DFT results

Sr on Hf's site next to Ta on Hf's site in HfZrO4 [Pc] (polar orthorhombic phase, Hf and Zr in alternate (001) planes, charge -2, spin 1/2, about C1 symmetry, nucleus: Ta with 7 O at 2.02 to 2.33 Å, part of the defect and with the most spin) was studied in HSE06 hybrid DFT (remark: transition-metal guests' couplings missed their lab check; much of the isotropic part may be the PAW potential's error; the PAW potential made test molecules' isotropic parts too large; the orbital term is left out, and may be large; the isotropic part lacks core polarization; in a test radical the isotropic part was over 25% off the all-electron value), where its principal ¹⁸¹Ta hyperfine value (smallest in size) equals -360 MHz, its principal ¹⁸¹Ta hyperfine value (middle in size) equals -411 MHz and its principal ¹⁸¹Ta hyperfine value (largest in size) equals -612 MHz.